Q: What does DFT (PBEsol) give for hexagonal GaAlBaO4 (space group P63, #173) (remark: doubtful)?
A: The hole effective mass (harmonic mean over directions) is 2.316 m_e.

Task: estimate the HSE06 hybrid DFT result for InPO4 (space group I-4) (remark: doubtful).
Answer: hole effective mass (harmonic mean over directions) 4.004 m_e

Task: estimate the r2SCAN meta-GGA result for trigonal CrMgRb2H6 (space group P-3m1, #164).
Answer: hole effective mass (harmonic mean over directions) 3.236 m_e, Voigt–Reuss–Hill shear modulus 12.33 GPa, polycrystalline Young's modulus (Hill) 30.87 GPa, C11 34.86 GPa, C12 12.23 GPa and C13 -0.08 GPa

Q: What does rev-vdW-DF2 give for a free-standing 2D crystal of monoclinic BiSb3Te6 (space group Pm, #6) (layer count 1)?
A: The hole effective mass (harmonic mean over directions) is 0.505 m_e.

Q: What does rVV10 give for Te2SeO7 (space group Pmn21)?
A: The hole effective mass (harmonic mean over directions) is 1.939 m_e, the Voigt–Reuss–Hill shear modulus is 17.00 GPa, the polycrystalline Young's modulus (Hill) is 43.42 GPa and the ν_VRH is 0.277.

Task: estimate the r2SCAN meta-GGA result for tetragonal AgLi2AsS4 (space group I-42m, #121).
Answer: hole effective mass (harmonic mean over directions) 1.288 m_e, Voigt–Reuss–Hill shear modulus 14.56 GPa, polycrystalline Young's modulus (Hill) 38.91 GPa, C11 57.29 GPa, C12 37.26 GPa and C13 32.88 GPa

Task: estimate the HSE06 hybrid DFT result for orthorhombic LuYCsBr7 (space group Amm2, #38) (remark: doubtful).
Answer: hole effective mass (harmonic mean over directions) 0.838 m_e

Q: What does DFT (PBEsol) give for trigonal Pb2MgS2Se (space group P3m1, #156)?
A: The hole effective mass (harmonic mean over directions) is 0.194 m_e, the Voigt–Reuss–Hill shear modulus is 31.00 GPa, the polycrystalline Young's modulus (Hill) is 79.66 GPa, the C11 is 96.23 GPa and the C12 is 39.69 GPa.

Q: What does r2SCAN meta-GGA give for monoclinic BiSb3Se6 (space group P21/m, #11)?
A: The hole effective mass (harmonic mean over directions) is 0.568 m_e.

Q: What does TASK give for cubic Sn2Ca6O (space group Fm-3m, #225) (remark: doubtful)?
A: The hole effective mass (harmonic mean over directions) is 0.769 m_e.

Q: What does HSE06 hybrid DFT give for Lu8O8H7F (space group R3m)?
A: The hole effective mass (harmonic mean over directions) is 1.105 m_e and the formation energy referenced to the R-3m phases of LuOF and LuOH is 4.316 meV/atom.

Q: What does MVS give for monoclinic ordered Hf0.75Ti0.25SSe (space group Cm, #8)?
A: The hole effective mass (harmonic mean over directions) is 0.303 m_e.

Task: estimate the HSE06+D3(BJ) result for a sheet of PbCdBr2I2 (space group C2/m) (2 layers) (remark: doubtful).
Answer: hole effective mass (harmonic mean over directions) 0.722 m_e

Q: What does mBJ give for orthorhombic ordered RbMg0.5Zn0.5AuTe2 (space group C222, #21)?
A: The hole effective mass (harmonic mean over directions) is 0.787 m_e.

Q: What does DFT-LDA give for Be2Zn2TeS3 (space group Cm)?
A: The hole effective mass (harmonic mean over directions) is 0.335 m_e.

Q: What does TM give for Cd6S2Se3Te (space group P31m)?
A: The hole effective mass (harmonic mean over directions) is 0.292 m_e.

Q: What does r2SCAN+D3(BJ) give for monoclinic Sb6STe8 (space group Cm, #8)?
A: The hole effective mass (harmonic mean over directions) is 0.173 m_e.

Task: estimate the HSE06 hybrid DFT result for CsRbK2Pt2Te4 (space group C2).
Answer: hole effective mass (harmonic mean over directions) 0.613 m_e, Voigt–Reuss–Hill shear modulus 8.97 GPa, polycrystalline Young's modulus (Hill) 23.82 GPa, formation energy referenced to the Imm2 phases of RbKPtTe2 and CsKPtTe2 0.809 meV/atom, ν_VRH 0.328 and polycrystalline longitudinal sound velocity 2.497 km/s

Task: estimate the r2SCAN meta-GGA result for Ca5MnP4 (space group Cm) (remark: not the ground state; doubtful).
Answer: hole effective mass (harmonic mean over directions) 0.504 m_e

Q: What does r2SCAN+D4 give for hexagonal Ga2CuAuO4 (space group P-6m2, #187)?
A: The hole effective mass (harmonic mean over directions) is 0.458 m_e.

Task: estimate the HISS result for monoclinic ordered In0.6Ga0.4P0.6Sb0.4 (space group Cm, #8) (remark: doubtful).
Answer: hole effective mass (harmonic mean over directions) 0.157 m_e

Task: estimate the r2SCAN+D3(BJ) result for ZnSe (space group R-3m).
Answer: hole effective mass (harmonic mean over directions) 0.421 m_e
Experiment gives ZnSe (zincblende, F-43m) a hole mass of 0.6 m_e (300 K).

Task: estimate the r2SCAN meta-GGA result for monoclinic Cu2AgLi3P2S8 (space group C2, #5).
Answer: hole effective mass (harmonic mean over directions) 0.957 m_e and formation energy referenced to the Aem2 phases of Ag2CuPS4 and Li2CuPS4 1.933 meV/atom

Task: estimate the r2SCAN+D3(BJ) result for a free-standing 2D crystal of tetragonal ordered AuBr0.5I0.5 (space group P42cm, #101) (2-layer).
Answer: hole effective mass (harmonic mean over directions) 0.421 m_e

Q: What does mBJ give for monoclinic MgSrBaSi2O7 (space group P21, #4) (remark: doubtful)?
A: The hole effective mass (harmonic mean over directions) is 6.055 m_e.

Q: What does DFT (PBEsol) give for monoclinic AgP3O8 (space group C2/m, #12) (remark: doubtful)?
A: The hole effective mass (harmonic mean over directions) is 5.196 m_e.

Q: What does r2SCAN meta-GGA give for RbNaTlBi (space group R3m)?
A: The hole effective mass (harmonic mean over directions) is 0.433 m_e.

Q: What does TM give for monoclinic Ca5SrSe6 (space group C2/m, #12)?
A: The hole effective mass (harmonic mean over directions) is 0.430 m_e.

Q: What does N12 give for tetragonal SiC (space group P42/mnm, #136)?
A: The hole effective mass (harmonic mean over directions) is 0.575 m_e, the Voigt–Reuss–Hill shear modulus is 153.0 GPa, the polycrystalline Young's modulus (Hill) is 372.2 GPa, the C11 is 385.7 GPa, the C12 is 135.8 GPa and the C13 is 97.72 GPa.
In the lab, SiC (6H, P63mc) shows a hole mass of 1 m_e. In the lab, SiC (alpha, P63mc) shows a shear modulus of 186 GPa (293 K). In the lab, SiC (phase not stated) shows a Young's modulus of 420 GPa (ceramic).

Q: What does r2SCAN+D3(BJ) give for triclinic NbSeSI2 (space group P-1, #2)?
A: The hole effective mass (harmonic mean over directions) is 1.463 m_e.

Q: What does rev-vdW-DF2 give for Pt4SeS7 (space group Pm)?
A: The hole effective mass (harmonic mean over directions) is 1.307 m_e and the formation energy referenced to the R-3m phases of PtS2 and PtSe2 is 2.779 meV/atom.

Q: What does r2SCAN meta-GGA give for monoclinic Pb6STe4Se (space group Cm, #8) (remark: doubtful)?
A: The hole effective mass (harmonic mean over directions) is 0.150 m_e.